Calculated properties

BEEF-vdW on rescaled rev-vdW-DF2 geometries gives the tetragonal MoSi2(110) surface (Mo/Si-terminated) containing one Ru-on-Si point defect at a depth of 4.5 Å (remark: the same calculation in rev-vdW-DF2 missed its lab check on pure metals) a substitution energy E_sub (Ru on the Si site, elemental solid reference states) of 3.13 eV.

r²SCAN+rVV10 on rescaled rev-vdW-DF2 geometries gives Pt in place of one Ir atom in the top plane of the Ir(111) surface (remark: the same calculation in rev-vdW-DF2 missed its lab check on pure metals) a substitution energy E_sub (Pt on the Ir site, elemental solid reference states) of -0.34 eV and a ΔE_seg (this site minus the equivalent site at 4.4 Å depth) of -0.57 eV.

rev-vdW-DF2 gives As in place of one Ni atom 0.1 Å below the Ni/Si-terminated NiSi(010) surface (axes b < a < c, As relaxes off the site) (remark: this method missed its lab check on pure metals) a formation energy of substitutional As on the Ni site relative to AsH3(g) − 3/2 H2(g) and ferromagnetic Ni(s) of -0.58 eV and a ΔE_seg (this site minus the equivalent site at 5.0 Å depth) of -3.26 eV.

rev-vdW-DF2 gives Ga in place of one Mo atom 0.7 Å below the stepped Mo(321) surface (remark: this method missed its lab check on pure metals) a substitutional incorporation energy (Ga source: gaseous GaH3 minus 3/2 H2, Mo sink: crystalline Mo) of -2.74 eV and a ΔE_seg (this site minus the equivalent site at 4.0 Å depth) of -1.22 eV.

r²SCAN+rVV10 on rescaled rev-vdW-DF2 geometries gives Ru in place of one Sc atom in the top plane of the Sc-terminated ScSi(010) surface (axes c < a < b) (remark: the same calculation in rev-vdW-DF2 missed its lab check on pure metals) a substitution energy E_sub (Ru on the Sc site, elemental solid reference states) of 1.45 eV.

r²SCAN+rVV10 on rescaled rev-vdW-DF2 geometries gives P in place of one N atom 2.4 Å below the N-terminated ε-TaN(10-11) surface (remark: the same calculation in rev-vdW-DF2 missed its lab check on pure metals) a substitution energy (P taken from gaseous PH3 minus 3/2 H2, N returned to gaseous NH3 minus 3/2 H2) of 3.07 eV and a ΔE_seg (this site minus the equivalent site at 4.8 Å depth) of -0.20 eV.

rev-vdW-DF2 gives B in place of one Si atom in the top plane of the Co/Si-terminated CoSi(100) surface (remark: this method missed its lab check on pure metals; the clean slab may be magnetic) a substitutional incorporation energy (B source: gaseous BH3 minus 3/2 H2, Si sink: crystalline Si) of 0.28 eV.

BEEF-vdW on rescaled rev-vdW-DF2 geometries gives the Mg_Rh defect 1.2 Å below the Rh(110) surface (remark: the same calculation in rev-vdW-DF2 missed its lab check on pure metals) a substitution energy E_sub (Mg on the Rh site, elemental solid reference states) of -1.09 eV and a ΔE_seg (this site minus the equivalent site at 5.2 Å depth) of -0.20 eV.

BEEF-vdW on rescaled rev-vdW-DF2 geometries predicts that Zr in place of one Ru atom 4.3 Å below the Al-terminated RuAl(100) surface (remark: the same calculation in rev-vdW-DF2 missed its lab check on pure metals) has a substitution energy E_sub (Zr on the Ru site, elemental solid reference states) of 0.28 eV.

rev-vdW-DF2 gives substitutional W at a top-layer Al site of the Al-terminated θ-CuAl2(001) surface (remark: this method missed its lab check on pure metals) a substitution energy E_sub (W on the Al site, elemental solid reference states) of 1.96 eV and a ΔE_seg (this site minus the equivalent site at 4.7 Å depth) of 0.72 eV.

RPBE on r²SCAN geometries gives B_Ti substitutional defect in amorphous Ti42C17N41 (averaged over the different sites) (remark: not checked against measurements; a learned potential made the glass) an energy of substitution with B and Ti chemical potentials taken from the bulk elements of 2.35 eV.

rev-vdW-DF2 gives Sn in place of one Si atom 1.5 Å below the Si-terminated IrSi(011) surface (axes b < a < c) (remark: this method missed its lab check on pure metals; metastable, as the impurity lies lower away from the site) a substitution energy E_sub (Sn from solid α-Sn, Si to solid Si) of 1.64 eV.

r²SCAN+rVV10 on rescaled rev-vdW-DF2 geometries predicts that Ni in place of one Rh atom 0.5 Å below the Si-terminated MnP-type RhSi(011) surface (axes b < a < c) (remark: the same calculation in rev-vdW-DF2 missed its lab check on pure metals) has a Ni-for-Rh replacement energy (reference states: ferromagnetic solid for Ni, elemental solid for Rh) of 0.56 eV and a ΔE_seg (this site minus the equivalent site at 3.3 Å depth) of -0.15 eV.

RPBE on rescaled rev-vdW-DF2 geometries predicts that P in place of one Cu atom 1.2 Å below the Cu(110) surface (P relaxes off the site) (remark: the same calculation in rev-vdW-DF2 missed its lab check on pure metals) has a substitutional incorporation energy (P source: gaseous PH3 minus 3/2 H2, Cu sink: crystalline Cu) of -0.12 eV and a ΔE_seg (this site minus the equivalent site at 3.7 Å depth) of -0.49 eV.

rev-vdW-DF2 predicts that the Zn_Nb defect 4.6 Å below the Nb(110) surface (remark: this method missed its lab check on pure metals) has a substitution energy E_sub (Zn on the Nb site, elemental solid reference states) of 0.02 eV.

rev-vdW-DF2 gives P in place of one Si atom 4.6 Å below the Si/Ti-terminated C54-TiSi2(131) surface (axes a < b < c) (remark: this method missed its lab check on pure metals) a substitutional incorporation energy (P source: gaseous PH3 minus 3/2 H2, Si sink: crystalline Si) of -0.79 eV.

RPBE on rescaled rev-vdW-DF2 geometries gives a single Cl-for-Al substitution 2.2 Å under the mixed Al–Rh termination of RhAl(110) (remark: the same calculation in rev-vdW-DF2 missed its lab check on pure metals) a ΔE for host + HCl(g) → host with Cl replacing one Al + ½ H2(g) + Al(s) of 5.95 eV and a ΔE_seg (this site minus the equivalent site at 4.3 Å depth) of -0.44 eV.

rev-vdW-DF2 gives the W_Al defect 2.4 Å below the Al(111) surface (remark: this method missed its lab check on pure metals) a substitution energy E_sub (W on the Al site, elemental solid reference states) of 0.04 eV and a ΔE_seg (this site minus the equivalent site at 4.7 Å depth) of 0.40 eV.

RPBE on r²SCAN geometries predicts that Na_Ti substitutional defect in amorphous Ti42Si8N50 (averaged over the different sites) (remark: not checked against measurements; a learned potential made the glass) has an energy of substitution with Na and Ti chemical potentials taken from the bulk elements of 1.89 eV.

rev-vdW-DF2 predicts that Al-terminated Al3Ti(110) with one Ti atom 1.3 Å below the surface replaced by S (structural relaxation displaces sulfur from the site) (remark: this method missed its lab check on pure metals; metastable, as the impurity lies lower away from the site) has a S_Ti defect formation energy with chemical potentials from gas-phase H2S minus H2 for S and the elemental solid for Ti of 0.87 eV and a ΔE_seg (this site minus the equivalent site at 4.0 Å depth) of -0.37 eV.

PBEsol on r²SCAN geometries predicts that W_Hf substitutional defect in amorphous Hf41Si11N48 (averaged over the different sites) (remark: not checked against measurements; a learned potential made the glass) has an energy of substitution with W and Hf chemical potentials taken from the bulk elements of 3.08 eV.

BEEF-vdW on rescaled rev-vdW-DF2 geometries predicts that Cu_Ti in γ-TiAl(110) (Al termination, site depth 1.3 Å) ((hkl) based on the 4-atom cell) (remark: the same calculation in rev-vdW-DF2 missed its lab check on pure metals) has a substitution energy E_sub (Cu on the Ti site, elemental solid reference states) of 0.56 eV and a ΔE_seg (this site minus the equivalent site at 4.2 Å depth) of 0.01 eV.

rev-vdW-DF2 predicts that substitutional O on one Si site 1.9 Å below the Si-terminated TaSi2(10-12) surface (structural relaxation displaces oxygen from the site) (remark: this method missed its lab check on pure metals) has an O_Si defect formation energy with chemical potentials from gas-phase H2O minus H2 for O and the elemental solid for Si of 1.33 eV and a ΔE_seg (this site minus the equivalent site at 4.2 Å depth) of -1.26 eV.

rev-vdW-DF2 predicts that Al in place of one Sc atom 2.6 Å below the Al/Sc-terminated Al3Sc(111) surface (remark: this method missed its lab check on pure metals) has a substitution energy E_sub (Al on the Sc site, elemental solid reference states) of 2.19 eV and a ΔE_seg (this site minus the equivalent site at 4.9 Å depth) of -0.45 eV.

rev-vdW-DF2 predicts that the Hf_W defect 1.5 Å below the W(100) surface (remark: this method missed its lab check on pure metals) has a substitution energy E_sub (Hf on the W site, elemental solid reference states) of 0.09 eV and a ΔE_seg (this site minus the equivalent site at 4.6 Å depth) of -0.07 eV.

RPBE on rescaled rev-vdW-DF2 geometries predicts that F_Si in δ-Ni2Si(100) (Ni termination, depth 0.6 Å) (unit cell with b < a < c, F leaves the site during geometry optimization) (remark: the same calculation in rev-vdW-DF2 missed its lab check on pure metals; the clean slab may be magnetic) has a ΔE for host + HF(g) → host with F replacing one Si + ½ H2(g) + Si(s) of 1.97 eV.

RPBE on rescaled rev-vdW-DF2 geometries gives the CsCl-type RuSi(110) slab with one Sb-for-Ru substitution 0.2 Å below its Ru/Si-terminated surface (structural relaxation displaces antimony from the site) (remark: the same calculation in rev-vdW-DF2 missed its lab check on pure metals; metastable, as the impurity lies lower away from the site) a substitutional incorporation energy (Sb source: gaseous SbH3 minus 3/2 H2, Ru sink: crystalline Ru) of 0.32 eV and a ΔE_seg (this site minus the equivalent site at 4.2 Å depth) of -4.13 eV.

rev-vdW-DF2 gives B in place of one Ni atom 2.1 Å below the Al/Ni-terminated NiAl(110) surface (B relaxes off the site) (remark: this method missed its lab check on pure metals) a formation energy of substitutional B on the Ni site relative to BH3(g) − 3/2 H2(g) and ferromagnetic Ni(s) of 1.26 eV and a ΔE_seg (this site minus the equivalent site at 4.2 Å depth) of -0.44 eV.

BEEF-vdW on rescaled rev-vdW-DF2 geometries gives Si-terminated PtSi(011) with one Pt atom 4.0 Å below the surface replaced by Al (indexed with b < a < c) (remark: the same calculation in rev-vdW-DF2 missed its lab check on pure metals) a substitution energy E_sub (Al on the Pt site, elemental solid reference states) of 1.76 eV.

BEEF-vdW on rescaled rev-vdW-DF2 geometries predicts that a substitutional chlorine impurity on a host site 2.3 Å below the stepped (10-15) face of ruthenium (remark: the same calculation in rev-vdW-DF2 missed its lab check on pure metals; metastable, as the impurity lies over 1 eV lower away from the site) has a ΔE for host + HCl(g) → host with Cl replacing one Ru + ½ H2(g) + Ru(s) of 4.26 eV and a ΔE_seg (this site minus the equivalent site at 3.9 Å depth) of -0.14 eV.

BEEF-vdW on rescaled rev-vdW-DF2 geometries predicts that Cl in place of one Al atom 4.0 Å below the Al-terminated Al3Ta(110) surface (remark: the same calculation in rev-vdW-DF2 missed its lab check on pure metals) has a ΔE for host + HCl(g) → host with Cl replacing one Al + ½ H2(g) + Al(s) of 3.84 eV.

rev-vdW-DF2 predicts that a single Sb-for-Al substitution 4.1 Å under the mixed Al–Co termination of CoAl(110) (remark: this method missed its lab check on pure metals) has a substitutional incorporation energy (Sb source: gaseous SbH3 minus 3/2 H2, Al sink: crystalline Al) of 0.66 eV.